Q: What does r2SCAN meta-GGA give for a Si vacancy near the interface of HfO2/SiO2 on Si(110) (0.8 Å into the Si from interface 1, the upper (110) face of Si against SiO2, at a site bonded to 1 O + 3 Si) (remark: one site in one model; includes a wider rearrangement of the stack; the same calculation in HSE06 missed its lab check)?
A: The effective correlation energy U_eff at charge state +1 is -0.31 eV.

Task: estimate the DD-PBE0 result for self-trapped holes (a peroxide at charge +2) in amorphous InGaZnO4 (cooled at 270 K/ps) (on atoms within a few Å of an O site at the top of the valence band, originally bonded to Zn at 1.94 Å, Zn at 1.99 Å, Zn at 2.00 Å, In at 2.22 Å) (remark: a learned potential made the glass; not checked against measurements, and a related check on crystals missed; a single hole may be bound too weakly; one site in one model; includes a lasting rearrangement of the glass).
Answer: effective electron–electron correlation energy U -0.57 eV

Q: What does HISS give for In substituting for Hf near the a-HfO₂/a-In₂O₃ interface (2.2 Å from interface 1 in a-HfO₂, coordinated by 6 O) (remark: one site in one model; involves a charge at which the stack's own anions bond to each other; the same calculation in HSE06 missed its lab check)?
A: The effective correlation energy U_eff at charge state 0 is -1.03 eV.

Q: What does TASK give for interstitial oxygen close to the interface of o-HfO₂(100) with amorphous SiO₂ (depth of 1.2 Å in amorphous SiO₂ from interface 1, 2 O neighbor(s) in charge state +2, 1 Hf and 1 Si neighbor(s) in charge state -2) (remark: one site in one model; includes a wider rearrangement of the stack; the defect moves or rebonds away from this site; its depth differs with its charge; the same calculation in HSE06 missed its lab check)?
A: The effective correlation energy U_eff at charge state +1 is 1.78 eV and the effective correlation energy U_eff at charge state 0 is 0.22 eV.

Q: What does r2SCAN meta-GGA give for an O vacancy near the interface of HfO2 on In-terminated InP(001) (0.3 Å into the amorphous HfO2 from interface 1, the upper cation-terminated (001) face of InP against HfO2, at a site bonded to 1 Hf + 2 In) (remark: one site in one model; includes a wider rearrangement of the stack; not converged with the cell's size; a lower structure may be missing; the same calculation in HSE06 missed its lab check)?
A: The effective correlation energy U_eff at charge state +1 is -1.01 eV.

Task: estimate the HSE06 hybrid DFT result for O interstitial near the Si₂N₂O–Si(001) interface (0.3 Å into Si from interface 2, 2 Si bonds at q = 0, 2 Si bonds at q = -2) (remark: one site in one model; its rebonding leaves an atom further out short of a bond; the defect moves or rebonds away from this site; this method missed its lab check).
Answer: effective correlation energy U_eff at charge state -1 -2.10 eV

Task: estimate the HSE06 hybrid DFT result for N_i point defect near the interface of a-SiO₂ on a-InGaZnO₄ (1.8 Å into the amorphous InGaZnO4 from interface 2, bonded to 1 Ga + 2 O at charge +3, bonded to 1 In + 1 O + 1 Si + 1 Zn at charge -1) (remark: one site in one model; not converged with the cell's size; this method missed its lab check).
Answer: effective correlation energy U_eff at charge state +2 0.49 eV and effective correlation energy U_eff at charge state +1 0.22 eV

Q: What does TASK give for Mg substituting for Hf near the a-HfO₂/a-InGaZn₄O₇ interface (0.7 Å from interface 1 in a-HfO₂, coordinated by 5 O) (remark: one site in one model; involves a charge at which the stack's own anions bond to each other; not converged with the cell's size; the same calculation in HSE06 missed its lab check)?
A: The effective correlation energy U_eff at charge state +1 is -0.43 eV and the effective correlation energy U_eff at charge state -1 is -0.14 eV.